First-principles data

| crystal | space group | system | method | chromium Bader net charge in the minimum-energy state [e] | magnetic moment of Cr in the lowest-energy state [μB] | ground-state relaxation volume [Å3] | shortest Cr-N distance in the lowest-energy state [Å] |
|---|---|---|---|---|---|---|---|
| Ta2N | P-31m | Cr migration by the vacancy mechanism, on Ta's site, paired with a vacancy of Ta | DFT (r2SCAN) | 0.68 | 2.30 | -7.4 | 2.07 |